Computed values

Task: estimate the RPBE result for Fe2BiScO6 (R3, #146).
Answer: mean density of states in a window of roughly ±0.2 eV centred on EF 0.504 states/eV per atom, degree of spin polarisation around EF -99.97 % and largest local magnetic moment (spin contribution) 3.615 μ_B